compound	space group	system	functional	remark	mean lattice thermal conductivity at 300 K by the Boltzmann equation in r2SCAN, with one element's mass changed [W/(m K)]	lattice thermal conductivity in its best direction at 300 K by the Boltzmann equation in r2SCAN, with one element's mass changed [W/(m K)]	lattice thermal conductivity in its worst direction at 300 K by the Boltzmann equation in r2SCAN, with one element's mass changed [W/(m K)]	ratio of the best direction's lattice thermal conductivity to the worst's at 300 K by the Boltzmann equation in r2SCAN, with one element's mass changed	mean lattice thermal conductivity with one isotope of each element at 300 K by the Boltzmann equation in r2SCAN, with one element's mass changed [W/(m K)]	lattice thermal conductivity along a at 300 K by the Boltzmann equation in r2SCAN, with one element's mass changed [W/(m K)]
ZrSrP2	R-3m, no. 166	temperature: 300, grain: 20, mass of: Zr, mass: 178.5	Boltzmann equation in r2SCAN, with Zr's mass set to 178.5	without scattering by electrons; metallic, and in good metals electrons carry most of the heat; the lattice part leaves out scattering by electrons, so may be too high	6.45	7.05	5.25	1.34	6.76	7.05